DFT results

Formula  Symmetry  Case  experiment  Method  Remark  Result
Ba3SiO5  I4/mcm  Sr substituting for Ba (8-fold site), 1 in 12  -  PBEsol+D3(BJ)  -  calculated largest energy gap near the Fermi level 3.412 eV; calculated highest occupied to lowest unoccupied eigenvalue gap 3.412 eV
tetragonal CuBaPS₄  No. 82  Ni_Cu, site fraction 1/4  -  HSE06  -  calculated largest energy gap near the Fermi level 3.079 eV; calculated highest occupied to lowest unoccupied eigenvalue gap 3.079 eV; total magnetization of the cell 1 μB; maximum site-projected spin moment 0.904 μB
trigonal Sn₄GeSe₁₀  No. 164  -  -  HSE06+D3(BJ)  -  calculated largest energy gap near the Fermi level 0.659 eV; calculated highest occupied to lowest unoccupied eigenvalue gap 0.659 eV
ilmenite-type ZnGeO₃  -  Au_Ge, site fraction 1/8  -  HSE06  -  calculated largest energy gap near the Fermi level 2.165 eV; calculated highest occupied to lowest unoccupied eigenvalue gap 2.165 eV; total magnetization of the cell 1 μB; maximum site-projected spin moment 0.387 μB
monoclinic Ga₂Mg₃GeO₈  No. 8  -  -  r2SCAN  -  calculated largest energy gap near the Fermi level 2.910 eV; calculated highest occupied to lowest unoccupied eigenvalue gap 2.910 eV
monoclinic TiAg₂BaF₈  No. 10  Ga_Ti, site fraction 1/4  -  WC  -  calculated largest energy gap near the Fermi level 2.045 eV; calculated highest occupied to lowest unoccupied eigenvalue gap 0.000 eV
Mg2HfSnO6  R3  neutral Sn vacancy, 40-atom cell  -  DD-r²SCANH  -  calculated largest energy gap near the Fermi level 2.431 eV; calculated highest occupied to lowest unoccupied eigenvalue gap 0.000 eV; total magnetization of the cell 4 μB; maximum site-projected spin moment 0.807 μB
trigonal Sc₂GeSb₂Te₇  No. 164  Br_Te (next to 3 Sc), site fraction 1/21  -  r²SCAN0  -  calculated largest energy gap near the Fermi level 0.352 eV; calculated highest occupied to lowest unoccupied eigenvalue gap 0.000 eV
orthorhombic MoV₂HfO₁₀  No. 31  Ga_Hf, site fraction 1/4  -  HSE06  -  calculated largest energy gap near the Fermi level 1.838 eV; calculated highest occupied to lowest unoccupied eigenvalue gap 1.838 eV; total magnetization of the cell 1 μB; maximum site-projected spin moment 0.512 μB
BaCaSn2O6  Pmn21  N substituting for O (site 1 of 4), 1 in 24  -  LDA  -  calculated largest energy gap near the Fermi level 0.661 eV; calculated highest occupied to lowest unoccupied eigenvalue gap 0.301 eV
2H-NiBaO₃  No. 194  Si_O, site fraction 1/18  -  DD-r²SCANH  doubtful  calculated largest energy gap near the Fermi level 1.893 eV
trigonal Ag₂CaSe₂  No. 164  Sr_Ca, site fraction 1/6  -  r2SCAN  -  calculated largest energy gap near the Fermi level 1.014 eV; calculated highest occupied to lowest unoccupied eigenvalue gap 1.014 eV
tetragonal spinel GeCu₂O₄  -  Ni_Cu, site fraction 1/8  -  HSE06  not the ground state  calculated largest energy gap near the Fermi level 2.998 eV; calculated highest occupied to lowest unoccupied eigenvalue gap 2.998 eV; total magnetization of the cell 9 μB; maximum site-projected spin moment 1.738 μB
orthorhombic Mg₂RaS₃  No. 71  -  -  HSE06  -  calculated largest energy gap near the Fermi level 3.061 eV; calculated highest occupied to lowest unoccupied eigenvalue gap 3.061 eV
zircon (ZrSiO₄)  -  Li_Si, site fraction 1/6  undoped ZrSiO4 (body-centred tetragonal, I41/amd): band gap 6.5 eV (approximate experimental value)  HSE06  -  calculated largest energy gap near the Fermi level 3.936 eV; calculated highest occupied to lowest unoccupied eigenvalue gap 0.000 eV; total magnetization of the cell 3 μB; maximum site-projected spin moment 0.551 μB
rhombohedral CdCN₂  No. 166  Fe_Cd, site fraction 1/13  -  HSE06+SOC  doubtful  calculated largest energy gap near the Fermi level 3.119 eV